## ordered ZnS₀.₅Se₀.₅ (No. 115), +2.4% biaxial strain in the (001) plane
optB88-vdW results
calculated minimum vertical band gap: 1.266 eV

## SnO₂ (No. 82)
DD-PBE0 results
calculated minimum vertical band gap: 6.024 eV
measured: SnO2 (tetragonal, P42/mnm): band gap = 3.54 eV (300 K)